HSE06+D3(BJ) gives C24H12Cl4N4O2S8 [P-1] (at 6 GPa) a density of states within about 0.4 eV of the Fermi level of 0.053 states/eV per atom.
DFT-LDA predicts that Ni<sub>3</sub>CuRh<sub>6</sub>Ru<sub>6</sub> [Fmm2, no. 42] has a density of states within about 0.4 eV of the Fermi level of 1.333 states/eV per atom.
DFT (r2SCAN) predicts that PdSn [Pnma] has a density of states within about 0.4 eV of the Fermi level of 0.250 states/eV per atom.
DFT-LDA predicts that Pt<sub>3</sub>Pu [P4/mmm, no. 123] (remark: not the ground state) has a density of states within about 0.4 eV of the Fermi level of 2.323 states/eV per atom and a largest spin moment on one atom of 4.416 μB.
DFT-LDA predicts that LiMnAsO [Pmma] has a density of states within about 0.4 eV of the Fermi level of 0.200 states/eV per atom and a largest spin moment on one atom of 2.736 μB.
DFT (r2SCAN) gives La2BiTe [Cmme] a density of states within about 0.4 eV of the Fermi level of 0.520 states/eV per atom.
r²SCAN+rVV10 gives Zr3HfSe2Te6 [P2/m] (+2.4% biaxial strain in the (010) plane, other dimensions held) a density of states within about 0.4 eV of the Fermi level of 0.204 states/eV per atom, an energy relative to the unstrained cell of 6.234 meV/atom and a mean in-plane stress, positive in tension of 1.381 GPa.
r²SCAN+rVV10 gives Al<sub>4</sub>NiTi [P-1, no. 2] a density of states within about 0.4 eV of the Fermi level of 0.481 states/eV per atom.
DFT (r2SCAN) predicts that Pt<sub>3</sub>Nb [P2<sub>1</sub>/m, no. 11] (at 5 GPa) has a density of states within about 0.4 eV of the Fermi level of 0.467 states/eV per atom.
DFT (r2SCAN) gives W<sub>8</sub>NbTa<sub>2</sub> [C2/m, no. 12] (at 3 GPa) a density of states within about 0.4 eV of the Fermi level of 0.402 states/eV per atom.
HSE12 predicts that In<sub>3</sub>Pd<sub>4</sub>Co [P2/m, no. 10] (-0.8% biaxial strain in the (001) plane) has a density of states within about 0.4 eV of the Fermi level of 0.255 states/eV per atom and a largest spin moment on one atom of 2.007 μB.
DFT (PBEsol) gives Al<sub>3</sub>Ti<sub>9</sub>C<sub>2</sub>N [P-3m1, no. 164] (-1.2% biaxial strain in the (10-10) plane) a density of states within about 0.4 eV of the Fermi level of 0.757 states/eV per atom, an energy relative to the unstrained cell of 3.960 meV/atom and a mean in-plane stress, positive in tension of -3.737 GPa.
r²SCAN+D3(BJ)-ATM predicts that SnGaMg<sub>5</sub>Ca [C2/c, no. 15] has a density of states within about 0.4 eV of the Fermi level of 0.321 states/eV per atom.
DFT (r2SCAN) gives YZr4O10 [I4/m] (+4.5% shear strain between [110] and [001]) a density of states within about 0.4 eV of the Fermi level of 0.517 states/eV per atom, an energy relative to the unstrained cell of 4.856 meV/atom and a shear stress of 3.029 GPa.
DFT (r2SCAN) predicts that Y8C2BiSb3 [Amm2] has a density of states within about 0.4 eV of the Fermi level of 0.684 states/eV per atom.
DFT (PBEsol) predicts that PtCo<sub>2</sub>Mo [I4/mmm, no. 139] (at 10 GPa) has a density of states within about 0.4 eV of the Fermi level of 1.156 states/eV per atom and a largest spin moment on one atom of 0.734 μB.
DFT (PBEsol) gives Ga<sub>2</sub>Co<sub>3</sub>Mn [P-3m1, no. 164] (+2.4% uniaxial strain along [1-100]) a density of states within about 0.4 eV of the Fermi level of 0.672 states/eV per atom, a spin polarisation near the Fermi level of 36.32 %, a largest spin moment on one atom of 2.809 μB, an energy relative to the unstrained cell of 3.973 meV/atom and a uniaxial stress, positive in tension of 4.860 GPa.
DFT (r2SCAN) predicts that Mn<sub>3</sub>GeSn<sub>2</sub> [P6/mmm, no. 191] (spins ferromagnetic) has a density of states within about 0.4 eV of the Fermi level of 0.473 states/eV per atom, a spin polarisation near the Fermi level of -20.00 % and a largest spin moment on one atom of 2.822 μB.
DFT (r2SCAN) predicts that spinel Co<sub>2</sub>NiS<sub>4</sub> (-3% biaxial strain in the (001) plane, other dimensions held) has a density of states within about 0.4 eV of the Fermi level of 0.472 states/eV per atom, an energy relative to the unstrained cell of 28.47 meV/atom and a mean in-plane stress, positive in tension of -11.09 GPa.
DFT (r2SCAN) predicts that C14 TiCr2 [P63/mmc] (at 6 GPa) has a density of states within about 0.4 eV of the Fermi level of 0.653 states/eV per atom.
DFT (r2SCAN) gives Mg<sub>3</sub>Ni<sub>2</sub>Mn [P4/mmm, no. 123] (remark: not the ground state) a density of states within about 0.4 eV of the Fermi level of 0.503 states/eV per atom and a largest spin moment on one atom of 4.194 μB.
mTASK gives WReSe<sub>4</sub> [P-3m1, no. 164] a density of states within about 0.4 eV of the Fermi level of 0.473 states/eV per atom.
DFT (r2SCAN) predicts that Nb3TiSi2Sn2 [P3m1] has a density of states within about 0.4 eV of the Fermi level of 0.492 states/eV per atom.
vdW-DF2 predicts that Pd<sub>7</sub>Nb<sub>6</sub> [R-3m, no. 166] has a density of states within about 0.4 eV of the Fermi level of 1.106 states/eV per atom.
DFT (PBEsol) gives In<sub>3</sub>S<sub>4</sub> [Fd-3m, no. 227] a density of states within about 0.4 eV of the Fermi level of 0.327 states/eV per atom.
DFT (PBEsol) gives Nb<sub>10</sub>W [C2/m, no. 12] (on the lattice of WMo10) a density of states within about 0.4 eV of the Fermi level of 1.086 states/eV per atom.
HSEsol gives Pt<sub>2</sub>Ru<sub>5</sub>Si<sub>2</sub>Ge<sub>2</sub> [P3m1, no. 156] (at 20 GPa) a density of states within about 0.4 eV of the Fermi level of 0.353 states/eV per atom.
HSE06+D3(BJ) gives ZrHf<sub>4</sub>S<sub>9</sub>Te [P3m1, no. 156] (+0.5% biaxial strain in the (0001) plane) a density of states within about 0.4 eV of the Fermi level of 0.148 states/eV per atom.
DFT-LDA predicts that CuSr<sub>8</sub>N<sub>4</sub> [R-3m, no. 166] has a density of states within about 0.4 eV of the Fermi level of 0.275 states/eV per atom.
DFT (r2SCAN) gives Fe<sub>4</sub>NbHf<sub>2</sub>Ge<sub>4</sub> [Immm, no. 71] (spins ferromagnetic) a density of states within about 0.4 eV of the Fermi level of 0.554 states/eV per atom, a spin polarisation near the Fermi level of -34.48 % and a largest spin moment on one atom of 2.232 μB.
hybrid DFT (HSE06) predicts that W<sub>3</sub>C [Pnma, no. 62] (on the lattice of Cr3C) has a density of states within about 0.4 eV of the Fermi level of 0.304 states/eV per atom.
r²SCAN+SOC predicts that AlZn<sub>2</sub>Au<sub>8</sub> [C2/m, no. 12] (-3% biaxial strain in the (100) plane, other dimensions held) has a density of states within about 0.4 eV of the Fermi level of 0.256 states/eV per atom.